First-principles data

1. YCu3Au2 in R3m: r²SCAN formation energy -0.41 eV per atom
2. Ag2GaBO4 in I-4: r2SCANh formation energy -1.50 eV per atom
3. Ag4AuGa3(SO4)8 in C2/m: r²SCAN formation energy -1.29 eV per atom
4. BeSi3As2 in I-4m2: r²SCAN formation energy -0.18 eV per atom
5. Zr3Bi in Cmcm: r²SCAN formation energy -0.30 eV per atom
6. CaAl4SiN6 in P21: r²SCAN formation energy -1.49 eV per atom
7. CdTe3 in P-3m1: r2SCAN+D4 formation energy -0.02 eV per atom
8. Ba5Ta4O15 in P-3m1: r²SCAN formation energy -3.32 eV per atom
9. Mn4AlB5 in Cmcm: r²SCAN formation energy -0.35 eV per atom
10. B3AsO6 in P212121: r2SCAN+rVV10 formation energy -2.21 eV per atom
11. NaCu2O4 in P2/c: r²SCAN formation energy -0.75 eV per atom
12. CsTiTaW7Si18N36 in P-6m2: r²SCAN formation energy -1.14 eV per atom
13. AgZn2GaS4 in I-42m: HSE06 formation energy -0.80 eV per atom
14. BeGa2Se4 in I-42m: r2SCAN+rVV10 formation energy -0.77 eV per atom
15. W2ReSi6 in C222: r²SCAN formation energy -0.16 eV per atom
16. Ba2YO3 in P-3m1: r2SCAN+rVV10 formation energy -2.98 eV per atom